the gas-phase ligand exchange BBr3 + SiH2Cl2 → BBr2Cl + SiH2BrCl by ωB97X-D3(BJ) => Δ$_r$S(298 K, 1 bar) 15.1 J/(mol K), zero-point vibrational energy contribution to the heat of reaction 0.3 kJ mol⁻¹
gas-phase conversion of NbBr$_5$ to Nb(CH$_3$O)Br$_4$ via protonolysis by CH$_3$OH with release of HBr by ωB97X-D3(BJ) => Δ$_r$S(298 K, 1 bar) 6.9 J/(mol K), zero-point vibrational energy contribution to the heat of reaction -9.7 kJ mol⁻¹
gas-phase conversion of ScCl$_3$ to Sc(NH$_2$NH)Cl$_2$ via protonolysis by N$_2$H$_4$ with release of HCl by ωB97X-D3(BJ) => Δ$_r$S(298 K, 1 bar) -9.0 J/(mol K), zero-point vibrational energy contribution to the heat of reaction -13.0 kJ mol⁻¹
MoO$_2$I$_2$ + SiH$_3$N(CH$_3$)$_2$ → MoO$_2$(N(CH$_3$)$_2$)I + SiH$_3$I metathesis in the gas phase by ωB97X-D3(BJ) => Δ$_r$S(298 K, 1 bar) -9.1 J/(mol K), zero-point vibrational energy contribution to the heat of reaction -0.7 kJ mol⁻¹
the gas-phase oxidative addition PtCl2(CO)2 + H2O → PtH(OH)Cl2(CO)2 by ωB97X-D3(BJ) => Δ$_r$S(298 K, 1 bar) -133.5 J/(mol K), zero-point vibrational energy contribution to the heat of reaction 3.1 kJ mol⁻¹
IrF$_5$ + SiH$_3$F abstraction channel of the gas-phase IrF$_6$ + SiH$_3$ reaction by ωB97X-D3(BJ) (remark: a ground state's spin is unsure) => Δ$_r$S(298 K, 1 bar) 35.8 J/(mol K), zero-point vibrational energy contribution to the heat of reaction 6.1 kJ mol⁻¹
gas-phase reaction Al(CH3CH(CH3)O)(CH3)2 + cyclo[OSiH2OSiH2] → Al(OSiH2OSiH2CH3)(CH3CH(CH3)O)(CH3), second reactant: a molecular model of a siloxane ring of two Si; surface modeled: silica by ωB97X-D3(BJ) (remark: the new group bends back onto the metal, which a surface may not allow) => Δ$_r$S(298 K, 1 bar) -181.2 J/(mol K), zero-point vibrational energy contribution to the heat of reaction 9.2 kJ mol⁻¹
gas-phase abstraction Ru(cymene)(chd) + OH → Ru(cyclo[C(CH(CH3)2)CHCHC(CH2)CHCH])(chd) + H2O, chd: 1,3-cyclohexadiene, cymene: p-cymene by ωB97X-D3(BJ) => Δ$_r$S(298 K, 1 bar) 7.3 J/(mol K), zero-point vibrational energy contribution to the heat of reaction -2.4 kJ mol⁻¹
bimolecular gas-phase exchange Rh(CH$_2$CHCH$_2$)$_3$ + SiH$_2$I$_2$ → Rh(CH$_2$CHCH$_2$)$_2$I + SiH$_2$ICH$_2$CHCH$_2$ by ωB97X-D3(BJ) => Δ$_r$S(298 K, 1 bar) 34.0 J/(mol K), zero-point vibrational energy contribution to the heat of reaction -1.7 kJ mol⁻¹
the gas-phase protolysis TaI5 + N2H4 → Ta(NH2NH)I4 + HI by ωB97X-D3(BJ) => Δ$_r$S(298 K, 1 bar) -6.1 J/(mol K), zero-point vibrational energy contribution to the heat of reaction -13.1 kJ mol⁻¹
oxidative addition Ru(CH$_2$CHCHCH$_2$)(CO)$_2$(g) + H$_2$(g) → RuH$_2$(CH$_2$CHCHCH$_2$)(CO)$_2$(g) by ωB97X-D3(BJ) (remark: a species has a lower, rearranged form) => Δ$_r$S(298 K, 1 bar) -116.3 J/(mol K), zero-point vibrational energy contribution to the heat of reaction 16.5 kJ mol⁻¹
the gas-phase protolysis CoCp2 + HCOOH → Co(HCOO)Cp + CpH by ωB97X-D3(BJ) => Δ$_r$S(298 K, 1 bar) 41.1 J/(mol K), zero-point vibrational energy contribution to the heat of reaction -2.3 kJ mol⁻¹
gas-phase reaction Si(CH3)3(OCH3) + cyclo[OSiH2OSiH2OSiH2] → Si(CH3)3(OSiH2OSiH2OSiH2OCH3), second reactant: a molecular model of a siloxane ring of three Si; surface modeled: silica by ωB97X-D3(BJ) => Δ$_r$S(298 K, 1 bar) -151.0 J/(mol K), zero-point vibrational energy contribution to the heat of reaction 3.3 kJ mol⁻¹
gas-phase reaction Hf(CH3O)3Cp + Si(NH2)4 → Hf(NHSi(NH2)3)(CH3O)3 + CpH, second reactant: a molecular model of an amino group; surface modeled: silicon nitride by ωB97X-D3(BJ) (remark: the new group bends back onto the metal, which a surface may not allow) => Δ$_r$S(298 K, 1 bar) 6.6 J/(mol K), zero-point vibrational energy contribution to the heat of reaction -3.6 kJ mol⁻¹
the gas-phase oxidative addition RhCl(CO) + SiH2Cl2 → Rh(SiH2Cl)Cl2(CO) by ωB97X-D3(BJ) => Δ$_r$S(298 K, 1 bar) -161.1 J/(mol K), zero-point vibrational energy contribution to the heat of reaction 4.1 kJ mol⁻¹
gas-phase ligand exchange Cu(iPr-amd) + Zn(C2H5)2 → Cu(C2H5) + Zn(iPr-amd)(C2H5), iPr-amd: N,N'-diisopropylacetamidinate by ωB97X-D3(BJ) => Δ$_r$S(298 K, 1 bar) -12.6 J/(mol K), zero-point vibrational energy contribution to the heat of reaction 0.5 kJ mol⁻¹